{"formula": "amorphous AlOF", "case": "ligand transfer F* + SiCl3(CH3) → Cl* + SiFCl2(CH3), which hands Cl to a top Al atom (originally bonded to 4 F and 2 O), 1.39 nm² cell", "xc": "transition-state theory on rev-vdW-DF2//r2SCAN+rVV10", "remark": "r2SCAN+rVV10 missed its lab check on barriers; one site of one small amorphous model; the barrier may be largely the molecule's release from another site; the starting site has a lower form", "log10 of the reaction rate per free site (s⁻¹) from the gas at 1 Torr and 150 °C": -6.9, "log10 of the reaction rate per free site (s⁻¹) from the gas at 1 Torr and 250 °C": -5.5, "log10 of the reaction rate per free site (s⁻¹) from the gas at 1 Torr and 350 °C": -4.6, "log10 of the kinetic constant in s⁻¹ for the adsorbed molecule passing over the barrier at 150 °C": -0.8, "log10 of the kinetic constant in s⁻¹ for the adsorbed molecule passing over the barrier at 250 °C": 1.7, "log10 of the kinetic constant in s⁻¹ for the adsorbed molecule passing over the barrier at 350 °C": 3.4}
{"formula": "α-cristobalite SiO2(101) surface with 4.9 single silanols/nm²", "case": "etch step (*O)3SiF + H2O(g) → (*O)2SiF(OH) + *OH (H2O breaking the Si-O back bond; biaxially strained by +4%), 1.76 nm² cell", "xc": "transition-state theory on HSE06-D3(BJ)//r2SCAN+rVV10 with a CCSD(T) cluster correction", "remark": "r2SCAN+rVV10 missed its lab check on barriers; a higher saddle may lie on the way; the reference surface relaxed to a lower form", "log10 of the reaction rate per free site in s⁻¹ from the gas phase at 1 Torr and 25 °C": -16.7, "log10 of the reaction rate per free site in s⁻¹ from the gas phase at 1 Torr and 250 °C": -8.7, "log10 of the reaction rate per free site in s⁻¹ from the gas phase at 1 Torr and 600 °C": -4.3, "log base 10 of the per-second reaction rate constant of the adsorbed species at 25 °C": -16.3, "log base 10 of the per-second reaction rate constant of the adsorbed species at 250 °C": -4.0, "log base 10 of the per-second reaction rate constant of the adsorbed species at 600 °C": 2.5}
{"formula": "β-ZrF4(100) slab", "case": "ligand transfer F* + Ga(CH3)3 → CH3* + GaF(CH3)2, which hands CH3 to a top Zr atom (originally bonded to 6 F), 1.54 nm² cell", "xc": "transition-state theory on RPBE//r2SCAN+rVV10", "remark": "r2SCAN+rVV10 missed its lab check on barriers; a higher saddle may lie on the way; a lower path may exist; the products lie above the transition state", "log10 of the reaction rate per free site (s⁻¹) from the gas at 1 Torr and 150 °C": -8.7, "log10 of the reaction rate per free site (s⁻¹) from the gas at 1 Torr and 250 °C": -7.3, "log10 of the reaction rate per free site (s⁻¹) from the gas at 1 Torr and 350 °C": -6.4}
{"formula": "diamond(111) surface with a full monolayer of H, one per top C atom", "case": "etch step (*C)3CH + CH3(g) → (*C)3C• + CH4(g) (CH3• taking H), 0.88 nm² cell", "xc": "transition-state theory on HSE06-D3(BJ)//r2SCAN+rVV10 with a CCSD(T) cluster correction", "remark": "this method missed its lab check on barriers; semilocal DFT tends to lower or remove radicals' barriers", "log10 of the reaction rate per free site in s⁻¹ from the gas phase at 1 Torr and 25 °C": -3.5, "log10 of the reaction rate per free site in s⁻¹ from the gas phase at 1 Torr and 250 °C": -0.4, "log10 of the reaction rate per free site in s⁻¹ from the gas phase at 1 Torr and 600 °C": 1.5}